Simulation summary

With HSE06 hybrid DFT, we obtain for the cubic perovskite barium zirconium oxide (110) surface (terminated by a half layer of O over BaZrO, from the bulk band edges) a CBM depth below vacuum of 2.2 eV.
With r2SCAN+rVV10, we obtain for the (10-11) surface of Cs3In2Br9 (space group P63/mmc) (ending in Br (out of CsBr) over Cs (out of CsBr) and Cs2Br6, from the bulk band edges) a CBM depth below vacuum of 3.7 eV.
Calculations on the (100) face of triclinic Cu(SCN)2 (copper dithiocyanate) (space group P-1) (terminated by S over C, from the bulk band edges) with r2SCAN+rVV10 yield a CBM depth below vacuum of 5.5 eV.
With HSE06 hybrid DFT, we obtain for the orthorhombic K2NaAlP2 (101) surface (space group Ibam) (terminated by P over K2NaAl, from the bulk band edges) a CBM depth below vacuum of 1.2 eV.